First-principles data

We ran r²SCAN on r²SCAN+rVV10 geometries on an N atom (in N2, which has no bond to the surface; bonded to N; one of 2 alike) of reacted N2O (split into N2 (with no bond to the surface) and O (on Si)) on OH- and H-passivated Si(100)-2×1 (one of each per dimer, OH lining one side of the row and H the other) (θ = 0.85 nm⁻²) (remark: other products may be lower; less sure, as electrons probably drifted into a level that the hole pulls down; a charge-transfer final state, so the main line may lie higher) and found that its final-state Bader charge of N, including the core-hole charge is -0.58 e and its increase in the adsorbate's Bader electron population with the core hole (an overestimate of the charge transfer) is 0.68.

When the reaction [C6H6N]* + HfCl4 → Cl* + [C6H6N]HfCl3 at a full inhibitor layer of aniline (bound by aniline + OH* → C6H6N* + H2O; 4.5 per nm²) on a-Al2O3 (7.2 OH/nm²) (10 Pa gas pressure, 1.11 nm² cell) is calculated with transition-state theory on optB88-vdW//r²SCAN+rVV10 (remark: not checked against measurements; from a constrained structure, not a true saddle; one patch of a glass that a learned potential made; the constraint may raise the top; the slab has a lower form; the true top may be higher; with estimated vibrations), the log10(r_net / s⁻¹) per site at 150 °C, competing reactions neglected is -23.2, the log10(r_net / s⁻¹) per site at 250 °C, competing reactions neglected is -18.8 and the log10(r_net / s⁻¹) per site at 350 °C, competing reactions neglected is -15.7.

When the gas-phase ion-pair formation e⁻ + CoCl2(NCMe) → CoCl2⁻ + MeCN⁺ + e⁻ (NCMe: acetonitrile) is calculated with B2GP-PLYP-D3(BJ)//ωB97X-D3(BJ) (remark: not checked against measurements; spin-contaminated), the thermodynamic energy threshold E_thr at 0 K is 10.28 eV.

When Cl on C's site in C (space group Fd-3m) (charge +1, spin 1, about C2v symmetry, nucleus: C with 4 C at 1.48 to 1.56 Å, 1.48 Å from the atom with the most spin, mean of 4 alike) is calculated with PBEsol on HSE06 geometries, the ¹³C isotropic hyperfine parameter a_iso is -5.40 MHz, the dipolar ¹³C hyperfine coupling constant T (A∥ = a_iso + 2T) is 0.60 MHz and the spin density integrated over the atom's Voronoi cell is 0.004 electrons.

When polar orthorhombic ZrO2 (space group Pca2₁) ((111) film, -2% biaxial strain, homogeneous switching via the tetragonal phase) is calculated with r²SCAN+rVV10, the transition-state volume per cation is 33.55 Å³ and the calculated band gap (at the transition state) is 4.64 eV.

When Bi on Zr's site at the I2 stacking fault on (0001) in Zr (space group P63/mmc) is calculated with RPBE on r²SCAN geometries (remark: not checked against measurements), the E_seg at the site nearest the fault plane, negative for binding is -0.399 eV.

When a vacuum-separated HfO2 (010) slab containing 3 cation planes and constructed from the non-centrosymmetric orthorhombic structure (space group Pca2_1) (polar along c, both faces bare) is calculated with r²SCAN+rVV10 (remark: the same calculation in HSE06 missed its lab check; it may have no barrier to the lower form; only metastable; the k-mesh can miss a band edge), the ionization energy (IE) from the bulk VBM to the higher of the two faces' vacuum levels is 8.13 eV and the IP (bulk VBM, lower-vacuum-level side) is 7.91 eV.

When the intermediate in the aqueous oxidation of the Si-Si bond of Si(OH)3-SiH3 (a cluster model of silicon) by HO2⁻ (6 further explicit waters, etchant at 1 mol/L, multistep oxidation; at this point: adduct) is calculated with ωB97M-V/SMD//B3LYP-D4, the Si-Si WBO (bond to leaving group) is 0.81, the intrinsic atomic orbital partial charge on the central silicon atom is 1.54 e and the net atomic charge of the leaving Si from IAO population analysis is 0.22 e.

We ran r²SCAN+rVV10 on a short-circuited Mo(110)/Hf0.5Zr0.5O2(001)/Mo(110) capacitor with a polar Pca2_1 film (8 cation planes thick, ordered alloy, bcc Mo strained to fit the film, abrupt single-domain model, polarization counted from cubic fluorite, with La in place of all the outermost cations and 1/2 O removed for each outermost cation at its top interface, polarized toward the top interface, at the interface that the polarization points away from) (remark: not checked against measurements) and found that its areal density of Zr(film)–Mo(electrode) contacts is 13.9 per nm², its d_min(Zr_film–Mo_electrode) is 2.95 Å and its average length of interfacial contacts between Zr atoms of the film and Mo atoms of the electrode is 3.40 Å.

When (benzene)(1,3-cyclohexadiene)ruthenium adsorbed on a full inhibitor layer of acetylacetone (enol) (bound by Hacac + NH2* → C5H7O2* + NH3; 3.4 per nm²) on amorphous Si3N4 film surface with NH2 and NH site densities of 4.3 and 4.3 nm⁻², respectively (10 Pa gas pressure, 1.16 nm² cell) is calculated with transition-state theory on optB88-vdW//r²SCAN+rVV10 (remark: not checked against measurements; one patch of a glass that a learned potential made; the slab has a lower form; with estimated vibrations), the lg θeq for molecular adsorption at 250 °C, with no reactions considered is -7.5.

When (dimethylamino)trimethylsilane adsorbed on clean (10-10) surface of ruthenium (0.92 nm² surface unit cell) is calculated with r²SCAN+rVV10 (remark: r2SCAN+rVV10's magnetism here may be an artefact), the shortest distance from the molecule's N to the surface's Ru is 2.30 Å, the percentage elongation of the most stretched Si-N bond of the adsorbate is 5 % and the net Bader charge on the adsorbed molecule is 0.03 e.

We ran r2SCAN on an In atom (bonded to 6 O at 2.11 to 2.37 Å) (the higher in coupling of 2 such) in a-In2O3 (quenched sample no. 3, free of defects) (remark: such values missed their lab check, which had only other elements; a learned potential made the glass) and found that its C_Q (e²qQ/h) of ¹¹⁵In is 120 MHz and its asymmetry parameter of the nuclear quadrupole interaction is 0.56.

When initially bare Si0.5Ge0.5(100), with buckled dimers (p(2×2)), after adsorbing 6.5 HF per nm² (surface unit cell of 1.23 nm²) is calculated with r²SCAN+rVV10 (remark: a rebuilt layer, which a real surface needn't reach; one random arrangement of the alloy), the mean Bader charge of added F bonded to 1 Si is -0.87 e and the d(F-Si), mean for added F bonded to 1 Si is 1.587 Å.

We ran PBE0-D3(BJ) on gaseous BiEt3 and found that its dipole moment of the molecule, μ is 0.21 D, its HOMO level is -6.27 eV, its calculated HOMO–LUMO gap is 6.09 eV, its ZPE correction to the electronic energy is 510.7 kJ mol⁻¹, its standard molar entropy at 298 K is 449 J/(mol K) and its strongest infrared absorption peak, harmonic wavenumber is 3029 cm⁻¹.

When CH3C(O)NCH2(a) → CH3C(O)NCH(a) + H(a) on the Rh(111) facet is calculated with r²SCAN+rVV10//rev-vdW-DF2 (remark: the same calculation in rev-vdW-DF2 missed its lab check; the slab's lower magnetic state isn't used), the forward activation barrier from the adsorbed reactant is 0.69 eV and the TS energy vs. gas-phase reactant is -2.17 eV.

When A15 AuZr3 (geometry optimized at the r²SCAN level) is calculated with r²SCAN + Boltzmann transport with a constant mean free path (remark: this method missed its lab check; the mean Hall coefficient's sign depends on the scattering that is assumed; the bands' parts of the mean Hall coefficient nearly cancel, so unequal scattering could change even its sign), the normal Hall coefficient at 295 K (low field, negative for n-type conduction) is 0.251 ×10⁻¹⁰ m³/C.

We ran PBEsol on an α-PbO2-type (TiO2)_8 cell with 1 Ti → Zr (at zero stress) (remark: the same calculation in r2SCAN+rVV10 missed its lab check; these methods wrongly put other TiO2 phases below rutile; the α-PbO2-type cell's phonons weren't tested) and found that its energy difference ΔE relative to the rutile structure is -39.1 meV per formula unit.

We ran optB88-vdW//rev-vdW-DF2 on SiIN(CH3)2* → N(CH3)2* + SiI* on Si-terminated NbSi2(10-12) (remark: the same calculation in rev-vdW-DF2 missed its lab check) and found that its forward activation barrier from the adsorbed reactant is 0.39 eV.

We ran B2GP-PLYP-D3(BJ)//ωB97X-D3(BJ) on the unimolecular decomposition of CF3CHFCHF2(g) to CHF2CHCF3(g) and F(g) (parent molecule: 1,1,1,2,3,3-hexafluoropropane) (remark: not checked against measurements) and found that its bond dissociation energy (BDE) at 0 K is 4.58 eV.

When an In atom (neighbours O at 2.10, 2.11, 2.19, 2.21, 2.22 and 2.33 Å; nearest metal In at 3.00 Å; 3.0 Å from the defect) at interstitial H (charge 0; as H on metal; nearest metals Zn at 1.7 Å, Zn at 2.0 Å, In at 2.9 Å, In at 3.0 Å and In at 3.2 Å) in amorphous In-Ga-Zn oxide (In:Ga:Zn = 3:1:1) is calculated with r2SCAN (remark: a learned potential made the glass; the structure isn't a minimum in HSE06; this form is never the stable one in HSE06), the Ns↑ − Ns↓ in the atom's PAW sphere is -0.002 electrons, the on-site p spin magnetisation within the PAW radius is -0.002 electrons and the d contribution to the atomic spin moment inside the PAW sphere is 0.000 electrons.

We ran HSE06 on r²SCAN geometries on a Zn atom (bonded to 3 O; to 4 O without the defect; 2.24 Å from the defect) at an O vacancy (charge 0; the missing O was bonded to 1 In, 1 Ga and 1 Zn; nearest metals Ga at 1.5 Å, In at 1.9 Å, Zn at 2.2 Å, Ga at 3.3 Å and Ga at 3.4 Å) in amorphous InGaZnO4 of low density (4.75 g/cm³) (remark: such values missed their lab check; a learned potential made the glass) and found that its ⁶⁷Zn quadrupolar coupling constant C_Q is 51.1 MHz.

When an O atom (bonded to 2 Ga and 2 Zn; 3.55 Å from the defect) at an O vacancy (charge +2; the missing O was bonded to 1 Ga and 3 Zn; nearest metals Ga at 2.1 Å, Zn at 2.2 Å, Zn at 2.4 Å, Zn at 3.1 Å and Zn at 3.1 Å) in amorphous Ga-Zn mixed oxide with a molar Ga-to-Zn ratio of 1:2 is calculated with LAK on r²SCAN geometries (remark: such values missed their lab check; a learned potential made the glass), the ¹⁷O QCC (C_Q) is -2.06 MHz.

We ran HSE06 (partly with r²SCAN force constants) + T-matrix on Sb on B's site in cubic BAs (space group F-43m) (charge +1, 1 unpaired electron) (remark: not checked against measurements; leaves out scattering by the defect's spin or reorientation; from a small supercell, whose images affect the defect strongly) and found that its resonant frequency of phonon–defect scattering is 1.8 THz.

We ran transition-state theory on optB88-vdW//r²SCAN+rVV10 on the reaction O-H* + Ru(EtCp)(dmpd) → O-Ru(dmpd)* + EtCpH (Ru(EtCp)(dmpd) = (2,4-dimethylpentadienyl)(ethylcyclopentadienyl)ruthenium) on a-SiO2 (4.1 OH/nm²) (10 Pa gas pressure, 1.45 nm² cell) (remark: r2SCAN+rVV10 missed its lab check on sticking probabilities; an approximate top, which may be no true saddle; one patch of a glass that a learned potential made; the saddle may be that of another motion; the slab has a lower form; with estimated vibrations) and found that its log10(r_net / s⁻¹) per site at 150 °C, competing reactions neglected is -8.6, its log10(r_net / s⁻¹) per site at 250 °C, competing reactions neglected is -5.3, its log10(r_net / s⁻¹) per site at 350 °C, competing reactions neglected is -3.8 and its log10(r_net / s⁻¹) per site at 450 °C, competing reactions neglected is -2.8.

When the Ruddlesden-Popper phase Ba3Hf2O7 (film orientation: (001), biaxial strain: +2%, space group: I4/mmm, axes: ideal Ruddlesden-Popper cell with a ≤ b) is calculated with PBEsol on r²SCAN+rVV10 geometries (remark: not checked against measurements; functionals give different space groups), the mean Born effective charge Z*aa of Ba is 2.60 e, the avg. Ba Born effective charge (BEC, bb component) is 2.60 e, the average dynamical effective charge of barium in the c direction is 2.93 e, the mean Born effective charge Z*aa of Hf is 5.64 e, the avg. Hf Born effective charge (BEC, bb component) is 5.64 e and the average dynamical effective charge of hafnium in the c direction is 5.53 e.

We ran r2SCAN on a Ga atom (bonded to 5 O at 1.84 to 2.22 Å) in amorphous InGaZnO_x (In/Ga/Zn molar ratio 1/2/1) (quenched sample no. 3, free of defects) (remark: such values missed their lab check; a learned potential made the glass) and found that its ⁷¹Ga C_Q is 18.0 MHz and its asymmetry parameter of the nuclear quadrupole interaction is 0.26.

When the reaction [C4H7O]* + HfCp(NMe2)3 → NMe2* + [C4H7O]Hf(C5H5)(NMe2)2* (HfCp(NMe2)3 = (cyclopentadienyl)tris(dimethylamido)hafnium) at a full inhibitor layer of butanal (bound by butanal → C4H7O* + ½ H2; 4.0 per nm²) on clean (110) surface of tungsten (10 Pa gas pressure, 1.48 nm² cell) is calculated with transition-state theory on optB88-vdW//r²SCAN+rVV10 (remark: not checked against measurements; from a constrained structure, not a true saddle; the final products' energy is unknown; with estimated vibrations), the log10(r_net / s⁻¹) per site at 150 °C, competing reactions neglected is -51.7, the log10(r_net / s⁻¹) per site at 250 °C, competing reactions neglected is -43.2 and the log10(r_net / s⁻¹) per site at 350 °C, competing reactions neglected is -37.3.

We ran r²SCAN-D4//ωB97X-D3(BJ) on vapor-phase SiH3(NiPr2) splitting into neutral SiH3 and NiPr2 fragments (remark: not checked against measurements) and found that its bond dissociation energy (BDE) at 0 K is 3.36 eV.

We ran r2SCAN on β-Ga2O3 (C2/m) with Nb on 8.33% of the Ga sites (3.2×10²¹ cm⁻³) (periodic array of neutral dopants, site beside 6 O, at the undoped r2SCAN lattice, site symmetry m, no spin-orbit coupling) (remark: not checked against measurements; dopant states pin the Fermi level, so the carrier count is an estimate) and found that its mean energy of the lowest majority-spin Nb d level in the conduction band (above the valence band edge) is 3.40 eV, its bottom of the lowest majority-spin Nb d level in the conduction band (above the valence band edge) is 3.21 eV, its top of the lowest majority-spin Nb d level in the conduction band (above the valence band edge) is 3.52 eV, its occupancy f of the lowest Nb-d level in the CB (majority spin) is 100 % and its share on Nb of the lowest majority-spin Nb d level in the conduction band is 81 %.

We ran HSE06 on r²SCAN geometries on an O atom (bonded to 2 In and 2 Zn at 1.99 to 2.19 Å) in amorphous InGaZnO_x (In/Ga/Zn molar ratio 5/1/6) (quenched sample no. 3, free of defects) (remark: such values missed their lab check; a learned potential made the glass; the sign means little, as η is near 1) and found that its ¹⁷O QCC (C_Q) is 3.45 MHz.

When Si dangling bond back-bonded to two N and one O near the Si4O5N2/Si(001) interface (1.9 Å into the amorphous Si4O5N2 from interface 1, total charge 0, reaction: Si-H + NH3 → Si-NH2 + H2) is calculated with HSE06 (remark: one path at one site in one model; an end point may not be fully relaxed; the path dips below its start; not checked against measurements), the reaction energy is -0.14 eV.

We ran HSE06 on r²SCAN geometries on an In atom (with a share of the trapped electrons; neighbours O at 2.17, 2.19 and 2.27 Å; nearest metal Zn at 2.76 Å; 1.35 Å from the defect) at an O vacancy (charge 0; the missing O was bonded to 2 In and 2 Zn; nearest metals In at 1.4 Å, Zn at 1.8 Å, Zn at 2.6 Å, In at 2.6 Å and Zn at 3.1 Å) in amorphous InGaZnO_x (In/Ga/Zn molar ratio 5/1/3) (remark: such values missed their lab check, which had only other elements; a learned potential made the glass) and found that its C_Q (e²qQ/h) of ¹¹⁵In is 265 MHz and its asymmetry parameter of the nuclear quadrupole interaction is 0.36.